Simulation summary

the reaction BH3* → BH2* + H* on Mo(110) precovered with 10.7 O per nm², 1.12 nm² cell | rev-vdW-DF2 (remark: this method missed its lab check on clean surfaces' barriers; the layer has a lower arrangement that the search missed; the barrier may be far too high, as the path may not begin at the reactant's lowest pose; the layer rearranges into a higher form than its reference, and a lower one may exist; the barrier may be too low, as DFT didn't follow the whole path; any barrier to entering the layer is left out) | energy of the transition state relative to the gas-phase reactant -1.28 eV
reaction Ru(dmpd)2* → Ru(dmpd)* + dmpd* on Ru(0001), dmpd: 2,4-dimethylpentadienyl | RPBE//rev-vdW-DF2 (remark: the saddle is mainly another motion than the bond's breaking; further bonds break past the saddle) | energy of the transition state relative to the gas-phase reactant 2.04 eV
reaction Rh(cod)(Cp)* → Rh(cyclo[CCHCHCHCH])(cod)* + H* on Rh(111) precovered with 1.3 (Cp) per nm², 1.57 nm² cell, cod: 1,5-cyclooctadiene | optB88-vdW//rev-vdW-DF2 (remark: the same calculation in rev-vdW-DF2 missed its lab check on clean surfaces' barriers; any barrier to entering the layer is left out) | energy of the transition state relative to the gas-phase reactant -0.99 eV